First-principles data

* splitting of adsorbed Ta(CH3)3Cl2 into adsorbed Ta(CH2)(CH3)2Cl2 and one hydrogen adatom on Si-terminated TaSi2(10-12) with silicon predeposited at an areal density of 11.8 atoms/nm², 1.53 nm² cell: rev-vdW-DF2 (remark: this method missed its lab check on clean surfaces' barriers; the surface itself rearranges; only an estimate, as no saddle converged) activation energy (E_a) relative to the adsorbed reactant state 1.35 eV, transition-state energy relative to the gas-phase reactant 0.61 eV, ΔE_TS relative to the clean surface (gas-phase reference for both) 1.33 eV
* diamond-cubic Ge (Fd-3m), Pt on Ge's site, at the measured lattice, charge -1, spin 1/2, about Cs symmetry: r²SCAN on HSE06 geometries (remark: sensitive to the k-mesh) combined contribution of all germanium atoms to the net spin magnetisation 0.76 electrons, combined contribution of all platinum atoms to the net spin magnetisation 0.24 electrons
* rutile germanium dioxide, interstitial vanadium diffusion, path: the lowest for long-range travel along one line, charge +2: r2SCAN meta-GGA (remark: the supercell may bias an open shell's anisotropy; not checked against measurements) activation energy for migration under hydrostatic strain, volume change -1.5% 1.418 eV, activation energy for migration under hydrostatic strain, volume change +1.5% 1.321 eV, migration barrier E_m (ε_biaxial = -2%, (001) plane) 1.477 eV, migration barrier E_m (ε_biaxial = +2%, (001) plane) 1.340 eV, migration energy at -1% strain under uniaxial stress along [100], most favorable orientation 1.458 eV, migration energy at +1% strain under uniaxial stress along [100], most favorable orientation 1.436 eV
* H_i close to the Si(001)–HfO2 boundary, 0.7 Å into the amorphous HfO2 from interface 1, the upper (001) face of Si against HfO2, bonded to 1 O at charge +1, bonded to 1 Hf + 1 Si at charge -1: HISS (remark: one site in one model; its rebonding leaves an atom further out short of a bond; its depth differs with its charge; the same calculation in HSE06 missed its lab check) effective electron correlation energy, U_eff, of the defect in charge state 0 -2.65 eV